[HSE06] monoclinic HfO2 (P21/c), S on O's site next to Y on Hf's site, charge 0, spin 1/2, on the O site with 3 Hf at a mean 2.08 Å, about C1 symmetry, nucleus: S with 2 O at 2.35 to 2.56 Å, 3 Hf at 2.44 to 2.76 Å and 1 Y at 2.90 Å, part of the defect and with the most spin (remark: this charge is never the stable one; the isotropic part lacks core polarization): smallest-magnitude principal component of A(³³S) = -29.7 MHz, ³³S HFC tensor principal component (intermediate in magnitude) = -30.2 MHz, largest-magnitude principal component of A(³³S) = 150 MHz